According to r2SCAN, an H atom (neighbours Zn at 1.75 Å (which has 3 O), Zn at 1.89 Å (3 O); nearest O at 2.49 and 2.60 Å; H at 1.96 Å) with the most spin in its sphere at an O vacancy holding two H (charge +1; as two H on metals; the missing O was bonded to 4 Zn; nearest metals Zn at 1.8 Å, Zn at 1.9 Å, Zn at 1.9 Å, Zn at 2.1 Å and Ga at 3.5 Å) in amorphous In-Ga-Zn oxide (In:Ga:Zn = 5:1:6) (remark: a learned potential made the glass; the structure isn't a minimum in HSE06; this form is never the stable one in HSE06) has a ¹H Fermi contact hyperfine coupling of 686 MHz, a principal value of A(¹H) with the smallest magnitude of 684 MHz, a ¹H HFCC (intermediate-magnitude principal component) of 685 MHz and a principal ¹H hyperfine coupling constant of greatest magnitude of 690 MHz.